Simulation summary

CdMnSe2 (P3m1)
functional: r²SCAN+rVV10
occupation n_4d per Cd atom: 10
occupied Cd 4d band center relative to the valence band maximum: -7.95 eV
occupation n_3d per Mn atom: 5.3
occupied Mn 3d band center relative to the valence band maximum: -2.51 eV
occupation n_4p per Se atom: 5.1
occupied Se 4p band center relative to the valence band maximum: -2.30 eV

Ni3Zn2Al (P4/mmm)
functional: r²SCAN
real part ε_1 of the complex permittivity for 633 nm light: -7.0
imaginary part of the dielectric constant at a wavelength of 633 nm: 12

Na2UGeTe4 (P2/m)
functional: r²SCAN+rVV10
site-projected magnetic moment of U: 2.14 μ_B

C14H18F6N2O2 (P-1)
functional: r²SCAN+rVV10
electron DOS mass m_de: 11 mₑ
effective density of states in the conduction band at 300 K: 9.6e+20 cm^-3
energy separation to the next conduction band: 0.35 eV
effective mass of a hole (m*_h): 9.1 mₑ
hole DOS effective mass: 7.6 mₑ
hole effective density of states (Nv) at 300 K: 5.3e+20 cm^-3